Formula	Space group	Case	Method	Lowest optical-branch frequency at the BZ center (negative for an imaginary mode) [cm-1]
PtS2Cl2	C2/m, monoclinic	[010] axis strained uniaxially by +1.6%	vdW-DF3-opt2	99.05
Ba2CdSbO6	Fm-3m, cubic	-	vdW-DF2	-88.43